{"compound": "CSe", "space_group": "No. 62", "system": "at 1 gigapascals", "method": "HSE06+D3", "remark": "doubtful: two programs disagree under rev-vdW-DF2", "lattice parameter a [Å]": 7.983, "c-axis lattice parameter [Å]": 4.098}
{"compound": "pyrite-type GeN2", "space_group": "No. 205", "system": "under uniaxial strain of -1% in the [111] direction", "method": "evGW@r2SCAN", "calculated electronic band gap [eV]": 4.49}
{"compound": "C6H14N4O6", "space_group": "No. 14", "system": "ε_biax = +4.5% in the (100) plane", "method": "rVV10", "calculated Eg^dir [eV]": 2.992}
{"compound": "In2Se5", "space_group": "Cc", "system": "-2% uniaxial strain along [100]", "method": "r2SCAN+D3(BJ)", "average electron effective mass [m0]": 0.33}
{"compound": "Ta4SnC2Se", "space_group": "P-6m2", "method": "rMS-RPBEl", "density of states within about 0.2 eV of the Fermi energy [states/eV per atom]": 0.358}
{"compound": "CuAg3Au3In3", "space_group": "No. 156", "method": "PET-OMat-S (machine-learned potential)", "remark": "without LO-TO splitting", "highest-frequency Γ mode without LO–TO splitting [cm^-1]": 173}
{"compound": "Sr2Ag2CuO2Se2", "space_group": "No. 139", "method": "PBEsol", "volume [Å3/atom]": 17.6}
{"compound": "Nb3W6Mo2", "space_group": "No. 12", "method": "PBEsol", "lowest ω_opt(Γ) (< 0 if imaginary) [cm^-1]": 64.43}
{"compound": "Na2ZnBr4", "space_group": "No. 65", "system": "ε_biax = +1% in the (001) plane", "method": "PBEsol", "remark": "doubtful", "hole effective mass mh* harmonically averaged over directions [m0]": 1.116}
{"compound": "AuAg3", "space_group": "No. 25", "method": "PET-OMAD-S (machine-learned potential)", "volume [Å3/atom]": 16.7}
{"compound": "TeAsI", "space_group": "No. 156", "method": "vdW-DF", "volume [Å3/atom]": 36.5}
{"compound": "BiTl2FeO6", "space_group": "No. 146", "method": "MACE-MPA-0 (machine-learned potential)", "remark": "not the ground state", "volume [Å3/atom]": 14.3}
{"compound": "Au3BiS4", "space_group": "No. 12", "method": "PBEsol", "formation energy per atom [eV per atom]": -0.08}
{"compound": "CaGe2Te3", "space_group": "No. 71", "method": "r2SCAN", "volume [Å3/atom]": 28.9}
{"compound": "MnIrZn4", "space_group": "No. 12", "method": "LDA", "magnetic moment per atom [μ_B/atom]": 0.00}
{"compound": "RhInCu2", "space_group": "No. 25", "system": "at the lattice parameters of RhAgCu2", "method": "PET-OMAD-S (machine-learned potential)", "arithmetic mean of the Voigt and Reuss shear moduli [GPa]": 65.67, "Hill-averaged Young's modulus [GPa]": 177.7, "Poisson's ratio (Hill)": 0.353, "polycrystalline longitudinal sound velocity [km s⁻¹]": 5.182, "polycrystalline transverse sound velocity [km s⁻¹]": 2.470, "Debye temperature from elastic wave velocities [K]": 349.1}